Simulation summary

When an ordered monolayer of the amine C4H11N (R-NH2 → RNH2*, R = butyl) on bare Cu(100) (5.26 molecules per nm², 2 per cell) is calculated with r²SCAN+rVV10 on rev-vdW-DF2 geometries (remark: not checked against measurements), the reaction energy per molecule (from the uncoated surface and the gas, negative if favourable) is -0.96 eV and the work function of the uncoated surface is 4.66 eV.

When an ordered monolayer of the sulfonic acid C8H18O3S (R-SO3H → RSO3* + H*, R = octyl, H* on a surface anion) on bare α-Al2O3(0001) (5.11 molecules per nm², 1 per cell) is calculated with r²SCAN+rVV10 on rev-vdW-DF2 geometries (remark: not checked against measurements), the reaction energy per molecule (from the uncoated surface and the gas, negative if favourable) is -3.19 eV.

When an ordered monolayer of the thiol C4H10S (R-SH → RS* + ½ H2, R = butyl) on bare (110)-oriented molybdenum surface (2-molecule cell, 4.09 molecules/nm²) is calculated with BEEF-vdW on rev-vdW-DF2 geometries (remark: not checked against measurements), the reaction energy per molecule (from the uncoated surface and the gas, negative if favourable) is -2.39 eV and the work function of the uncoated surface is 4.80 eV.